Computed values

[LDA] UCuBi2(100) surface in P4/nmm, slab thickness = 6.8 Å (remark: not the ground state): net magnetization = 0.6 Bohr magnetons per atom
[PET-MAD-S 1.6 (machine-learned potential)] Ba2MgAsSb(100) surface in Cmc21, slab thickness = 9.5 Å: E_surf = 0.7 J/m²
[HSE06] Ba2VN3 in Cmcm, neutral point defect Vac(V), supercell size: 36 atoms (remark: doubtful): calculated largest energy gap near the Fermi level = 0.441 eV
[r2SCAN] YCoSi in P4/nmm, point defect Ti(Y), on 1 of 8 sublattice sites: substitution energy E_sub = 0.6 eV
[PBEsol] Au6Cu7(10-11) surface in R-3m, slab thickness = 4.2 Å: calculated band gap = 0.0 eV
[r2SCAN] W3MoGe2Si6 in C2/m, neutral point defect V(Si) (next to 3 Ge, 2 Si and 5 W), 36 atoms per supercell, pure elements as reference: E_f = 2.2 eV
[HSE06] Ir3Si(101) surface in I4/mcm, slab thickness = 6.6 Å: electron work function = 5.1 eV
[AM05] Ni3InSnSe2 in R-3m: density of states within about 0.4 eV of the Fermi energy = 0.540 states/eV per atom
[LDA] Zr3S4Te2 in P3m1, neutral Zr vacancy (site 2 of 3), 36-atom cell, from the pure elements (remark: doubtful: it includes the strain energy of another functional's geometry): E_f = 5.3 eV
[vdW-DF-cx] Ni6In2SnSb in P-6m2, point defect Co(Ni) (next to 2 In, 6 Ni and 3 Sb), on 1 of 24 sublattice sites (remark: doubtful: it includes the strain energy of another functional's geometry): substitution energy E_sub = 0.3 eV
[HSE06] YInAl2N4 in I-4, neutral O interstitial, 40-atom cell, from the pure elements: E_f = -0.1 eV
[r2SCAN] Mg2Ag3In(11-20) surface in P-3m1, slab thickness = 4.7 Å: E_surf = 0.8 J/m²
[PBEsol] Rb4SSe in P4/mmm: atomic volume = 40 A^3/atom
[HISS] BaNiGe, (001) film, about 8 Å thick (on the ordered crystal's own axes): calculated band gap = 0.0 eV
[r2SCAN+rVV10] TlAgAlF5 in Imm2: calculated band gap = 3.7 eV
[r2SCAN] Ni3Ge in P63/mmc, neutral point defect Ge(Ni), supercell size: 24 atoms: mean radial displacement of the defect's first coordination shell (positive outward) = 0.019 Å, largest displacement magnitude among host-lattice atoms = 0.172 Å
[r2SCAN+rVV10] Ni2CuAl4(11-20) surface in R3m, slab thickness = 5.5 Å (remark: doubtful: the k-mesh, or the interpolation on it, may be too coarse): density of states within about 0.2 eV of the Fermi energy = 0.563 states/eV per atom
[LDA] Ni2AuCu(100) surface in I-4m2, slab thickness = 5.5 Å: electron work function = 5.0 eV
[LDA] V in Im-3m, (10-11) surface, 10.2 Å film: density of states within about 0.2 eV of the Fermi energy = 1.665 states/eV per atom
[TM] MgHg2Te3(100) surface in Cmc21, slab thickness = 6.9 Å: electron affinity (EA) = 3.7 eV
[evGW0@PBEsol] Ga4Se4TeS in Pmm2: calculated band gap = 3.0 eV
[PBEsol] AuCu2Zn in Pmmm, Co substituting for Cu, 1 in 16: substitution energy E_sub = 0.6 eV
[PET-OMat-S (machine-learned potential)] La4SSe5 in Immm, (100) surface, 8.6 Å film: E_surf = 0.6 J/m²
[r2SCAN] Ti2CSi MAX phase, neutral point defect C(Si), 32 atoms per supercell, pure elements as reference: E_f = 2.7 eV
[PBEsol] LaIrAl6 in P4/mmm, Y substituting for La, 1 in 4: density of states within about 0.4 eV of the Fermi energy = 0.325 states/eV per atom
[HSE06] ZrTi2O6 in C2, neutral point defect V(Zr), 36 atoms per supercell, pure elements as reference (remark: doubtful: it includes the strain energy of another functional's geometry): E_f = 16.4 eV
[HISS] TeSe2 in R-3m, free-standing 2D crystal, 5 layers thick: calculated minimum direct band gap = 0.940 eV
[HSE06] MgV2P2O10 in C2/m, point defect Cr(V), on 1 of 6 sublattice sites: calculated highest occupied to lowest unoccupied eigenvalue gap = 2.532 eV, net spin magnetization integrated over the cell = 7 μ_B, maximum local spin moment = 1.698 μ_B
[PBEsol] Ba2BiTaO6 in R-3, Ni substituting for Bi, 1 in 4 (remark: doubtful: the moment doesn't fit the electron count, so bands are partly filled on this k-mesh): net spin magnetization integrated over the cell = 2.245 μ_B, maximum local spin moment = 1.613 μ_B
[MS0] AuAgC4N4 in P2/c, point defect Se(N) (site 2 of 2), on 1 of 16 sublattice sites (remark: doubtful: it includes the strain energy of another functional's geometry): substitution energy E_sub = 2.0 eV
[HSE06] RhPd3As8 in R-3, point defect Au(Pd), on 1 of 6 sublattice sites: substitution energy E_sub = 1.0 eV
[r2SCAN] ZrRu2Si2 in I4/mmm, neutral point defect V(Ru), supercell size: 25 atoms: density of states within about 0.4 eV of the Fermi energy = 0.419 states/eV per atom